Task: estimate the r2SCAN+rVV10 result for Cu4SiP8 in I41/a (face: (1 0 0)).
Answer: γ_(100) for the most stable termination 1.02 J/m2

Task: estimate the r2SCAN result for Sc4PS3 in I4/mmm (face: (1 0 0)).
Answer: γ_(100) for the most stable termination 0.71 J/m2 and electron work function ϕ of the (100) facet in its energetically favoured termination 2.86 eV

Q: What does r2SCAN give for Zr6O2N in Pnnm (face: (1 0 0))?
A: The γ_(100) for the most stable termination is 1.71 J/m2.

Task: estimate the r2SCAN result for Y2BiO2 in I4/mmm (face: (1 0 0)).
Answer: γ_(100) for the most stable termination 0.84 J/m2 and electron work function ϕ of the (100) facet in its energetically favoured termination 3.51 eV

Task: estimate the r2SCAN result for Mn3Co4Ga in I4/mmm (face: (1 0 0)).
Answer: γ_(100) for the most stable termination 1.41 J/m2 and electron work function ϕ of the (100) facet in its energetically favoured termination 4.52 eV

Q: What does r2SCAN give for LaIrSi in P213 (face: (1 0 0))?
A: The γ_(100) for the most stable termination is 1.15 J/m2.

Q: What does r2SCAN give for Zr4Pt2N in Fd-3m (face: (1 0 0))?
A: The γ_(100) for the most stable termination is 2.02 J/m2 and the electron work function ϕ of the (100) facet in its energetically favoured termination is 3.56 eV.

Task: estimate the r2SCAN result for Lu2Ni2GaGe3 in Immm (face: (1 0 0)).
Answer: γ_(100) for the most stable termination 1.17 J/m2 and electron work function ϕ of the (100) facet in its energetically favoured termination 3.95 eV